First-principles data

InGa3PNAs2 (space group Pmm2) (1 + 1 superlattice) was studied in PBEsol, where its volume equals 19.9 A^3/atom.
Within r²SCAN, orthorhombic HfZrZnN (space group Amm2) (1 + 1 superlattice) is found to have a D(E) averaged from about 0.4 eV below to about 0.4 eV above EF of 0.392 states/eV per atom.
Within mBEEF, CuAl2-type Cr2B is found to have a D(E) averaged from about 0.4 eV below to about 0.4 eV above EF of 0.754 states/eV per atom.
Within RPA@r2SCAN, cubic Mg2YAg (space group F-43m) is found to have a formation enthalpy of -0.15 eV per atom.